Calculated properties

Calculations on TiMnRh2 in P4/mmm with SCAN (remark: not the ground state) yield a magnetization M of 1.1 μ_B/atom.

Calculations on CdMnOS in Pmmn (magnetic moments in a 90° spiral) with DFT (LDA) yield a magnetization M of 0.0 μ_B/atom.

With AM05, we obtain for Ag2FeCuAs2O8 in P-4 (remark: doubtful: the cells may be in different spin or electronic states, so their differences needn't come from the stated change) a magnetization M of 0.3 μ_B/atom.

With HISS, we obtain for Pt7Co in Fm-3m (remark: doubtful) a magnetization M of 0.7 μ_B/atom.

Calculations on ZrMnO4 in P21/c (pressurized to 3 GPa) with DFT-HSE06 yield a magnetization M of 0.0 μ_B/atom.

With HSEsol, we obtain for CsMoBr6 in R-3m a magnetization M of 0.1 μ_B/atom.

Calculations on MnPt3Ni4 in P4/mmm with DFT-r2SCAN (remark: not the ground state) yield a magnetization M of 1.0 μ_B/atom.

With DFT-PBEsol, we obtain for Mn3Pt12Cu in P4/mmm a magnetization M of 0.8 μ_B/atom.

Calculations on Mn2Au3 in I4/mmm (+3% biaxial strain in the (001) plane, other dimensions held) with rSCAN yield a magnetization M of 1.7 μ_B/atom.

Calculations on TaW6Co in P4/mmm with HSE12s yield a magnetization M of 0.3 μ_B/atom.

With DFT-HSE06, we obtain for Fe2PtAlC in P4/mmm a magnetization M of 1.0 μ_B/atom.

Calculations on MgLa2CoO6 in R-3 (uniaxial strain ∥ [0001]: -0.8%) with optB86b-vdW yield a magnetization M of 0.1 μ_B/atom.

Calculations on CoAu3Cu in C2/c with DFT-r2SCAN (remark: not the ground state) yield a magnetization M of 0.4 μ_B/atom.

Calculations on Ni7Zn3 in C2/m (spins ferromagnetic) with MS1 yield a magnetization M of 0.3 μ_B/atom.

Calculations on EuAg2Si2 in I4/mmm (-0.8% biaxial strain in the (110) plane) with DFT-r2SCAN yield a magnetization M of 1.4 μ_B/atom.

With rVV10, we obtain for C8H12Cl4N4O2V2 in P-1 a magnetization M of 0.1 μ_B/atom.